The reaction AsH3(g) + H* → AsH2* + H2(g) (exchange with a surface group; the two bonds swap partners) at a surface Ge atom on H-terminated Ge(111) (lateral cell area of 1.25 nm²) was studied in r2SCAN+rVV10, where its ΔZPE‡ (transition state minus adsorbed state) equals -0.06 eV, its ΔE_ZPE of the TS with respect to the separated reactants equals -0.03 eV, its ΔE_ZPE of adsorption, prior to reaction equals 0.03 eV and its ΔZPE of reaction (separated reactants → separated products) equals -0.09 eV.
The reaction O-MoCl4* + BH3 → O-MoHCl3* + BH2Cl (ligand swap with a co-reactant; following O-H* + MoCl5 → O-MoCl4* + HCl; the grafted Mo is bonded to one O of the surface) on α-cristobalite SiO2(101) with 4.9 single Si-OH groups per nm² (lateral cell area of 1.63 nm²) was studied in r2SCAN+rVV10, where its ΔZPE‡ (transition state minus adsorbed state) equals -0.06 eV, its ΔE_ZPE of the TS with respect to the separated reactants equals 0.08 eV, its ΔE_ZPE of adsorption, prior to reaction equals 0.15 eV and its ΔZPE of reaction (separated reactants → separated products) equals 0.03 eV.
The etch step *PtF3 + *F → PtF4(g) (the Pt is an adatom, and takes F from the terrace) on Pt(111) with a terrace F density of 8.4 per nm² (A = 1.07 nm² per surface cell) was studied in r2SCAN+rVV10 (remark: its electronic state is in doubt), where its ZPE correction to E_a equals -0.01 eV.
Within r2SCAN+rVV10, the reaction AsH3(g) → AsH2* + H* (dissociative adsorption; AsH2 goes to the Ga atom and H to the N atom) at two bonded surface atoms (bare Ga and bare N) on clean (10-10) face of GaN (lateral cell area of 1.32 nm²) is found to have a ΔZPE‡ (transition state minus adsorbed state) of -0.12 eV, a ΔE_ZPE of the TS with respect to the separated reactants of -0.05 eV, a ΔE_ZPE of adsorption, prior to reaction of 0.07 eV and a zero-point correction to ΔE_rxn, from the separated reactants to the product of 0.15 eV.
Within r2SCAN+rVV10, the reaction Sb(CH3)3(g) → Sb(CH3)2* + CH3* (dissociative adsorption) at two neighbouring rebonded atoms at a step's foot (bare Si and bare Si) on 2×1-reconstructed Si(001) with rebonded SB steps, otherwise H-terminated (lateral cell area of 4.73 nm²) is found to have a ΔZPE‡ (transition state minus adsorbed state) of -0.06 eV, a ΔE_ZPE of the TS with respect to the separated reactants of -0.01 eV, a ΔE_ZPE of adsorption, prior to reaction of 0.05 eV and a zero-point correction to ΔE_rxn, from the separated reactants to the product of 0.06 eV.
Within r2SCAN+rVV10, the reaction Ge (second layer) + Si (top layer) → Ge (top layer) + Si (second layer) (direct exchange between the top two layers; the two bonded atoms swap places directly, with no adatom or vacancy to help) on Si(001)-2x1:Cl (lateral cell area of 2.36 nm²) is found to have a ΔE_ZPE of activation of -0.05 eV and a ZPE correction to the reaction energy of 0.00 eV.
Within r2SCAN+rVV10, the reaction SiHCl3(g) → SiCl3* + H* (dissociative adsorption; SiCl3 goes to the C atom and H to the Si atom) at an atom of a step's edge and a top atom bonded to it (bare Si and bare C) on H-covered 4H-SiC(000-1) with bilayer steps, apart from the reacting sites (lateral cell area of 2.62 nm²) is found to have a ΔZPE‡ (transition state minus adsorbed state) of -0.02 eV, a ΔE_ZPE of the TS with respect to the separated reactants of 0.00 eV, a ΔE_ZPE of adsorption, prior to reaction of 0.02 eV and a zero-point correction to ΔE_rxn, from the separated reactants to the product of 0.05 eV.
Within r2SCAN+rVV10, the etch step *WOCl3 + *Cl → WOCl4(g) (the W is an adatom, and takes Cl from the terrace) on W(110) with a terrace Cl density of 3.5 per nm² (A = 1.13 nm² per surface cell) (remark: the saddle covers only part of the step; the saddle may be that of another motion) is found to have a ΔZPE from the path's initial state to the transition state of 0.00 eV.
Within r2SCAN+rVV10, the reaction O-H* + SiMe3(NMe2) → O-SiMe3* + HNMe2 (first ligand exchange) on hydroxylated anatase TiO2(001) surface with a terminal OH density of 4.7 nm⁻² (lateral cell area of 1.28 nm²) (remark: the saddle covers only a later part of the step) is found to have a zero-point correction to the activation barrier (from an intermediate) of -0.04 eV and a ΔE_ZPE of the TS with respect to the separated reactants of -0.01 eV.
The etch step Cl2(g) → Cl (on 1 Hf and 1 O) + Cl (on 1 Hf) (Cl2 breaking its Cl-Cl bond) on clean a-HfO2 (A = 1.19 nm² per surface cell) was studied in r2SCAN+rVV10 (remark: one patch of a glass that a learned potential made), where its zero-point energy correction to the activation barrier, relative to the adsorbed state equals 0.00 eV, its ZPVE correction to the saddle-point energy relative to isolated reactants equals 0.02 eV, its zero-point vibrational energy correction to the adsorption energy before reaction equals 0.02 eV and its change in zero-point energy from the separated reactants to the product equals 0.04 eV.
Within r2SCAN+rVV10, the reaction AsH3(g) → AsH2* + H* (dissociative adsorption; AsH2 goes to the Ge atom and H to the Sn atom) at neighbouring atoms of two dimers in one row (bare Ge and bare Sn) on clean Ge(001)-(2×1) (lateral cell area of 2.56 nm²) (remark: the adsorbed state is at another site) is found to have a ΔZPE‡ (transition state minus adsorbed state) of -0.10 eV and a ΔE_ZPE of adsorption, prior to reaction of 0.06 eV.
The ligand transfer F* + AlH(CH3)2 → H* + AlF(CH3)2, which hands H to a top Zr atom (originally bonded to 6 F) on β-ZrF4(100) (1.54 nm² cell) was studied in r2SCAN+rVV10, where its zero-point energy correction to the activation barrier, relative to the adsorbed state equals -0.03 eV, its ZPVE correction to the saddle-point energy relative to isolated reactants equals 0.09 eV, its zero-point vibrational energy correction to the adsorption energy before reaction equals 0.12 eV and its ΔZPE of reaction (separated reactants → separated products) equals 0.01 eV.